First-principles data

Task: estimate the r²SCAN result for an yttrium substitutional on aluminum adjacent to a hafnium substitutional on aluminum (Y_{Al}–Hf_{Al}) in AlN (defect charge of +1) (remark: such values missed their lab check, which had only other elements).
Answer: Al 2p binding energy shift relative to defect-free bulk in the initial-state approximation (single atom 2.8 Å from the defect centre) 0.37 eV, Al 2p binding energy shift relative to defect-free bulk in the initial-state approximation (single atom 3.8 Å from the defect centre) 0.79 eV, initial-state Al 2p BE shift vs. the perfect crystal (avg. of 2 atoms, 4.1 Å from defect center) 0.43 eV, initial-state Al 2p BE shift vs. the perfect crystal (avg. of 2 atoms, 4.4 Å from defect center) 0.56 eV and Al 2p binding energy shift relative to defect-free bulk in the initial-state approximation (single atom 6.1 Å from the defect centre) 0.70 eV